{"compound": "oxygen vacancy in W(110)/a-Al2O3/W(110) stack", "system": "interface 1, a-Al2O3 side, 7.2 Å from the electrode's surface plane, site bonded to 3 Al, 8.8×10¹³ /cm²", "method": "LAK", "remark": "one site in one model; not checked against measurements", "formation energy at the electrode's Fermi level (against O2 molecules) [eV]": 6.76, "scavenging energy to move this site's O into the electrode (negative if favourable) (between the electrode's inner atoms) [eV]": 7.50}